Task: estimate the revTPSS result for the (010) facet of triclinic scandium tantalate (ScTaO4) (P-1) (film thickness 15.3 Å).
Answer: E_vac − E_CBM 0.98 eV

Task: estimate the DFT (PBE) result for a neutral vacant phosphorus site (next to 3 Mo and 3 W) in monoclinic Mo2 P4 Ta1 W1 (Cm) (24-atom supercell).
Answer: average outward movement of the atoms coordinating the defect site 0.028 angstrom and maximum displacement of a host atom from its unrelaxed position 0.072 angstrom